First-principles data

- dehydrated amorphous SiO2 with strained, exposed Si sites and 1.4 free OH/nm², C atom (in C8H11O2Si; bonded to 2 C and Si) of reacted SiPh(OMe)3 (split into C8H11O2Si (on O) and CH3O (on Si)), 0.69 nm⁻² coverage: r2SCAN ΔSCF on r2SCAN+rVV10 geometries (remark: its lab check passed, but had no case like this; one small patch, and a learned potential made the glass; the surface is metastable, as it has a lower form; other products may be lower) E_B(C 1s) (adsorbate-free surface E_vac = 0, calibrated to one experimental line) 289.04 eV
- Si(100)-(2×1), with one H on each dimer atom, C atom (in C5H13O2Si; bonded to 2 H, C and Si) of the adsorbed product of the step Si-H* + Si(nPr)(OMe)3 → Si-Si(nPr)(OMe)2* + MeOH, coverage 0.85 per nm²: PBEsol ΔSCF on r2SCAN+rVV10 geometries (remark: its lab check passed, but had no case like this; the product may have lower forms) E_B(C 1s) (adsorbate-free surface E_vac = 0, calibrated to one experimental line) 288.91 eV
- bare Ru(0001) slab, C atom (in C8H20N2Si; bonded to 3 H and C; C-C 1.53 Å; one of 3 alike) of reacted SiH2(NHtBu)2 (split into C8H21N2Si (on Ru) and H (on Ru)), 0.63 nm⁻² coverage: RPBE ΔSCF on r2SCAN+rVV10 geometries (remark: its lab check passed, but had no case like this; other products may be lower; a charge-transfer final state, so the main line may lie higher) Fermi-referenced C 1s XPS binding energy calibrated to a single measured peak 284.74 eV
- AlN(10-10) fully covered with Al-NH2 and N-H groups (one NH2 per top Al, one H per top N), C atom (in C4H10AlO; bonded to 3 H and Al) of the adsorbed product of the step N-H* + AlMe2(OiPr) → N-AlMe(OiPr)* + CH4, 1.08 nm⁻² coverage: HSE06 ΔSCF on r2SCAN+rVV10 geometries (remark: its lab check passed, but had no case like this; the product may have lower forms) E_B(C 1s) (adsorbate-free surface E_vac = 0, calibrated to one experimental line) 287.90 eV
- hydroxylated m-HfO2(-111) with terminal and bridging OH coverages of 2.3 and 2.3 nm⁻², C atom (in C5H5Hf; bonded to H, 2 C and Hf; one of 5 alike) of the adsorbed product of the step O-H* + (O)2Hf(C5H5)(NMe2)* → (O)3Hf(C5H5)* + HNMe2 (earlier: HfCp(NMe2)3 binds at O-H and loses NMe2 as HNMe2, then the grafted group loses NMe2 as HNMe2 to another O-H), 0.76 nm⁻² coverage: r2SCAN ΔSCF on r2SCAN+rVV10 geometries (remark: its lab check passed, but had no case like this; the product may have lower forms) E_B(C 1s) (adsorbate-free surface E_vac = 0, calibrated to one experimental line) 290.09 eV
- p(2×2)-O/Ir(111) (0.25 ML, fcc hollow), C atom (in C14H17Ru; bonded to 3 H and C) of the adsorbed product of the step Ru(EtCp)2 → C14H17Ru* + H* (Ru(EtCp)2 dissociates at a C-H bond of an ethyl's CH3), 0.98 nm⁻² coverage: r2SCAN ΔSCF on r2SCAN+rVV10 geometries (remark: its lab check passed, but had no case like this; the product may have lower forms) Fermi-referenced C 1s XPS binding energy calibrated to a single measured peak 284.18 eV
- hydroxylated alpha-phase Al2O3 (0001) with 15.3 × 10¹⁴ bridging OH groups per cm², C atom (in C2H5Zn; bonded to 2 H, C and Zn) of the adsorbed product of the step O-H* + ZnEt2 → O-ZnEt* + C2H6, 0.73 nm⁻² coverage: HSE06 ΔSCF on r2SCAN+rVV10 geometries (remark: its lab check passed, but had no case like this; the product may have lower forms) E_B(C 1s) (adsorbate-free surface E_vac = 0, calibrated to one experimental line) 287.94 eV
- Mo(110) surface with a 1/2 ML (2×1) oxygen overlayer in threefold sites, C atom (bonded to 2 H and 2 C; C-C 1.51 to 1.52 Å) of intact adsorbed BuSH, 0.89 nm⁻² coverage: PBEsol ΔSCF on r2SCAN+rVV10 geometries (remark: its lab check passed, but had no case like this; at best metastable, as a reacted form is lower) Fermi-referenced C 1s XPS binding energy calibrated to a single measured peak 284.70 eV